## monoclinic In2Ga4TeS3Se2 (Cm, No. 8), applied [010]–[001] shear of +3%
rev-vdW-DF2 results
strain energy Es: 0.660 meV per atom
shear stress component: 0.276 GPa

## rhombohedral In2Al3AsP4 (R3m, No. 160), (0001)-plane biaxial strain: +1.6%
r2SCAN meta-GGA results
effective mass of electrons: 0.37 m₀